DFT results

## Ba₂BiGeS₅ in Cmc2₁
r2SCAN+rVV10 results
formation energy: -1.39 eV/atom

## Y-Pt-Ag-In compound Y₃Pt₂AgIn₃ in P6̄2m
r²SCAN results
unscreened plasma energy of free electrons: 3.86 eV
least unscreened plasma energy over polarisations: 2.88 eV
lowest plasmon: 11.82 eV
sunlight absorbed by an opaque piece: 44 %
daylight through a 10 nm film: 24 %
width of hyperbolic range: 0.00 eV

## HoPS₄ (holmium thiophosphate) in I4₁/acd
r²SCAN results
nearest neighbours (P–S): 2.03 Å
nearest neighbours (Ho–S): 2.80 Å

## tin molybdenum sulfide (SnMo₆S₈) in R3̄
r²SCAN results
band centre from the Fermi level (filled shells, S 3p): -3.74 eV

## KNb2Cl11 in P-1
r2SCAN+rVV10 results
formation energy: -1.70 eV/atom

## CaI2·4H2O in P21/c
r2SCAN+rVV10 results
volume: 15.0 Å³/atom

## NaMnO₄ (sodium permanganate) in P2₁/c
r²SCAN results
hole mass (at 11° from the normal to the ab plane): 6.8 m_e
hole mass (at 11° from a): 25 m_e
hole mass (along b): 34 m_e

## Mg-Pt-Ga compound Mg₃PtGa₃ in C2/m
r²SCAN results
unscreened plasma energy of free electrons: 5.15 eV
least unscreened plasma energy over polarisations: 3.76 eV
lowest plasmon: 13.97 eV
plasmonic quality −ε1/ε2 at 633 nm: 0.41
sunlight absorbed by an opaque piece: 30 %
daylight through a 10 nm film: 19 %

## Rb3Ac2BiSe6 in C2/m
r2SCAN+rVV10 results
volume: 34.5 Å³/atom

## C5H4O4N2 in P21
HSE06 results
calculated least direct gap: 2.93 eV
calculated band gap with spin-orbit coupling: 2.82 eV

## protactinium sulfide (PaS₃) in P2₁/m
r2SCAN+rVV10 results
volume: 22.8 Å³/atom

## Mo-Rh-Pt compound Mo₂Rh₃Pt₃ in Pm
r²SCAN results
interband ε2 (0.5 eV): 112
interband ε2 (0.75 eV): 61
interband ε2 (1 eV): 55
interband ε2 (1.25 eV): 47
interband ε2 (1.5 eV): 44
interband ε2 (2 eV): 45

## Sc₈CO₃N₄ in R3̄m
r²SCAN results
nearest neighbours (Sc–N): 2.21 Å
nearest neighbours (Sc–C): 2.24 Å
nearest neighbours (Sc–O): 2.27 Å

## Hf in P6/mmm
r²SCAN results
plasma frequency: 3.54 eV
rms Fermi velocity: 4.02 ×10⁵ m/s
resistivity times mean free path: 16.7 ×10⁻¹⁶ Ω m²
lowest plasma frequency: 3.40 eV
highest plasma frequency: 3.60 eV
resistivity times mean free path along best axis: 15.9 ×10⁻¹⁶ Ω m²

## Sc2Mg3Zr2 in Cmmm
r²SCAN results
formation energy: 0.04 eV/atom

## Y₄CoSe₂S in P2/m
r²SCAN results
plasma frequency: 1.90 eV
rms Fermi velocity: 3.94 ×10⁵ m/s
resistivity times mean free path: 55.7 ×10⁻¹⁶ Ω m²
lowest plasma frequency: 0.39 eV
highest plasma frequency: 2.81 eV
resistivity times mean free path along best axis: 25.5 ×10⁻¹⁶ Ω m²